Calculated properties

hydroxylated (0001) slab of wurtzite ZnO (bridging OH: 5.6 nm⁻²), surface Zn atom (bonded to 4 O; 1.3 Å below the adsorbate-free surface's top heavy atom; Zn-O 1.95 to 2.03 Å) beside the adsorbed product of the step OH* + AcOH → OAc* + H2O, coverage 0.92 per nm² / PBEsol ΔSCF on r2SCAN+rVV10 geometries (remark: the slab has an unscreened polarization field; the slab's own field lowers the top's lines by roughly 0.2 eV against the substrate's; the product may have lower forms) / Zn 2p3/2 relative binding energy (substrate line set to zero) 0.22 eV
OH/H-terminated Ge(100)-(2×1) (one of each per dimer, all OH on the same side of the dimer row), Zn atom (in C2H5Zn; bonded to C, and to 2 O of the surface) of reacted ZnEt2 (split into C2H6OZn (with OH from the slab, on O) and C2H5 (on Ge)), coverage 0.78 per nm² / r2SCAN ΔSCF on r2SCAN+rVV10 geometries (remark: not checked against measurements; other products may be lower) / chemical shift of the Zn 2p3/2 binding energy relative to Zn bonded to 2 C in gaseous ZnEt2 -1.95 eV / initial-state part of the Zn 2p3/2 shift (relative to Zn bonded to 2 C in gaseous ZnEt2) -0.50 eV / final-state (screening) part of the Zn 2p3/2 shift (relative to Zn bonded to 2 C in gaseous ZnEt2) -1.45 eV
InGaZnO₄ (amorphous, 6.9 surface OH per nm²), Zn atom (bonded to 3 O of the surface) of the adsorbed product of the step O-H* + O-ZnEt* → (O)2Zn* + C2H6 (earlier: ZnEt2 binds at O-H and loses Et as C2H6), coverage 0.86 per nm² / PBEsol ΔSCF on r2SCAN+rVV10 geometries (remark: not checked against measurements; one small patch, and a learned potential made the glass; the surface is metastable, as it has a lower form; the product may have lower forms) / chemical shift of the Zn 2p3/2 binding energy relative to Zn bonded to 2 C in gaseous ZnEt2 -1.27 eV
clean (100)-oriented TiN surface, Zn atom (in C2H5Zn; bonded to C, and to 2 Ti of the surface) of the adsorbed product of the step ZnEt2 → ZnEt* + Et*, coverage 0.86 per nm² / PBEsol ΔSCF on r2SCAN+rVV10 geometries (remark: not checked against measurements; the product may have lower forms) / work-function-corrected Zn 2p3/2 core-level shift relative to Zn bonded to 2 C in gaseous ZnEt2 (adsorbate-free surface Φ added) -4.12 eV